DFT results

formula  symmetry  theory  result
TaLuS2  P-6m2, No. 187  PET-OMat-S (machine-learned potential)  lowest q = 0 optical phonon frequency ν_opt (minus sign if imaginary) -41.72 cm⁻¹
NbMo  Cmme, No. 67  PBEsol  bulk modulus 229 GPa